Task: estimate the r2SCAN result for Si_Hf in m-HfO2 (neutral, Si relaxed off-center).
Answer: Si self-force constant along the softest principal axis 24.5 eV/Å², Si self-force constant in the principal direction of intermediate stiffness 35.5 eV/Å² and maximum principal value of the onsite force-constant tensor Φii of the silicon atom 39.4 eV/Å²

Task: estimate the HSE06 result for Si on N's site in wurtzite AlN (P63mc) (charge -1).
Answer: Si self-force constant along the softest principal axis 22.8 eV/Å², Si self-force constant in the principal direction of intermediate stiffness 24.0 eV/Å² and maximum principal value of the onsite force-constant tensor Φii of the silicon atom 24.0 eV/Å²